When InGaSe2 (R3m) (-2.4% biaxial strain in the (0001) plane) is calculated with PBE0@PBE, the computed lowest direct bandgap is 2.021 eV. We ran PBE on Ga2AlBN4 (Pm) and found that its computed VBM–CBM gap is 2.61 eV. When MgLi (Pm-3m, cubic) (in the MgAg lattice) is calculated with PBE, the DOS near EF (about ±0.2 eV) is 0.397 states/eV per atom, the Fermi-surface average of vF is 9.043 10⁵ m/s, the Voigt–Reuss–Hill shear modulus is 20.90 GPa, the polycrystalline Young's modulus (Hill) is 52.50 GPa, the C11 is 49.75 GPa and the C12 is 28.98 GPa. We ran PBE on Cd3ZnS4 (P-43m, cubic) and found that its lowest Γ-point phonon frequency excluding acoustic modes (imaginary reported as negative) is 51.02 cm⁻¹ and its birefringence Δn (ne − no) is 0.000. When LiAu3O2 (R-3m) is calculated with PBEsol, the atomic volume is 15.8 Å^3/atom. We ran PBEsol on a 2D form of bismuth chloride oxide and found that its mean 2D Young's modulus is 90.60 N/m. When Sc6InN7 (R-3m, rhombohedral) is calculated with PBEsol, the atomic volume is 11.4 Å^3/atom. When a 2D form of WMoSe4 is calculated with WC, the electron affinity (EA) is 5.02 eV. When In2GaAlAs4 (R3m, rhombohedral) (uniaxial strain ε = -1.5% along [0001]) is calculated with LDA, the mean lateral strain ε_lat is 0.373 %. When ScGa2AlN4 (P-42m, tetragonal) is calculated with PET-MAD-S 1.6 (machine-learned potential), the Voigt–Reuss–Hill shear modulus is 85.50 GPa, the polycrystalline Young's modulus (Hill) is 221.3 GPa, the C11 is 250.1 GPa, the C12 is 147.5 GPa, the C13 is 144.0 GPa and the C33 is 241.9 GPa. When a 2D form of W2SSe3 (isotropic in-plane strain of +1%) is calculated with PBE, the mean distance to the closest neighbouring atom is 2.530 Å, the z_max − z_min of the atomic positions is 3.816 Å, the minimum first-shell coordination distance d_min of W is 2.476 Å and the distance from W to its farthest first-shell neighbor is 2.838 Å. We ran PBEsol on La2ZrTiO7 (Cmc21, orthorhombic) (uniaxial strain ε = +1% along [100]) and found that its atomic volume is 13.6 Å^3/atom.